Simulation summary

Compound; System; Method; Remark; Result
Sb(SiMe3)3 adsorbed on α-cristobalite SiO2(101) with 4.9 single silanols per nm²; coverage 0.61 per nm², intact; r²SCAN+rVV10; -; "deformation energy of the surface 0.17 eV; deformation energy of the adsorbate 0.06 eV; interaction energy of the deformed adsorbate and surface -1.13 eV; nonlocal dispersion term of the adsorption energy -0.56 eV"
aniline adsorbed on Si(100)-(2×1), with one NH2 and one H on each dimer, and every NH2 on the same side of the row; not dissociated, surface concentration 0.85E14 cm-2; r²SCAN+rVV10; -; "deformation energy of the surface 0.09 eV; deformation energy of the adsorbate 0.01 eV; interaction energy of the deformed adsorbate and surface -0.75 eV; nonlocal dispersion term of the adsorption energy -0.28 eV"
hydroxylated α-Al2O3(0001) (15.3 bridging OH per nm²) with adsorbed VCl4; not dissociated, surface concentration 0.73E14 cm-2; r²SCAN+rVV10; a bond of the surface opens; "deformation energy of the surface 4.59 eV; deformation energy of the adsorbate 2.62 eV; interaction energy of the deformed adsorbate and surface -8.99 eV; nonlocal dispersion term of the adsorption energy -0.49 eV; zero-point energy change on adsorption 0.04 eV; highest harmonic wavenumber of the adsorbate 876 cm-1"
MeOH adsorbed on fluorinated anatase TiO2(101), with 5.2 terminal F and 5.2 bridging F per nm²; coverage 0.86 per nm², intact; r²SCAN+rVV10; -; "deformation energy of the surface 0.92 eV; deformation energy of the adsorbate 0.04 eV; interaction energy of the deformed adsorbate and surface -1.57 eV; nonlocal dispersion term of the adsorption energy -0.21 eV; zero-point energy change on adsorption 0.09 eV; highest harmonic wavenumber of the adsorbate 3537 cm-1"
HfCp2Me2 adsorbed on hydroxylated monoclinic HfO2(-111), with 2.3 terminal OH and 2.3 bridging OH per nm²; coverage 0.76 per nm², intact; r²SCAN+rVV10; -; "deformation energy of the surface 0.20 eV; deformation energy of the adsorbate 0.18 eV; interaction energy of the deformed adsorbate and surface -1.60 eV; nonlocal dispersion term of the adsorption energy -0.64 eV"